Computed values

1. β-Si₃N₄(0001) with no adsorbed species, band of the C-C stretch of CH3 bonded to C (mixed with the rock of CH3 bonded to C; N-C stretch of CH3 bonded to N; the higher in wavenumber of 2 such; one mode per cell) at the reacting site after the step Hf(NEtMe)4 → Hf(NEtMe)3* + NEtMe*, cell covering 1.5 square nanometres: GGA-PBEsol (remark: the product may have lower forms) mean length of the stretching bonds 1.515 Å